Calculated properties

Formula	Symmetry	System	Method	Remark	Isotropic HFCC for ¹³C [MHz]	¹³C anisotropic hyperfine parameter b (A∥ = a + 2b) [MHz]	Voronoi spin population of the atom [electrons]
C	Fd-3m	Rh on C's site, charge 0, spin 1/2, about C3v symmetry, nucleus: C with 3 C at 1.49 Å and 1 Rh at 1.83 Å, with the most spin	PBEsol on HSE06 geometries	-	32.7	37.6	0.296
4H-carborundum	-	Be$_{Si}$–Be$_{Si}$ pair, 4H polytype, charge -1, spin 1/2, on the hexagonal site of Si and the hexagonal site of Si, about C1 symmetry, nucleus: C with 4 Si at 1.88 to 1.93 Å, 2.96 Å from the atom with the most spin	DD-PBE0 on HSE06 geometries	-	11.1	7.15	0.065
c-boron nitride	-	C$_{B}$–C$_{B}$ pair, charge -1, spin 1/2, about C1 symmetry, nucleus: C with 1 C at 1.45 Å and 3 N at 1.47 to 1.49 Å, part of the defect, 1.45 Å from the atom with the most spin	PBEsol on HSE06 geometries	this charge is never the stable one	-11.9	-2.84	0.018
ferroelectric orthorhombic hafnium dioxide	-	C$_{O}$–Ti$_{Hf}$ pair, charge -1, spin 1/2, on the O site with 3 Hf at a mean 2.10 Å, about C1 symmetry, nucleus: C with 1 Ti at 1.89 Å and 2 Hf at 2.24 to 2.25 Å, part of the defect and with the most spin	PBEsol on HSE06 geometries	this charge is never the stable one; the electron may be partly the host's own	31.1	47.3	0.600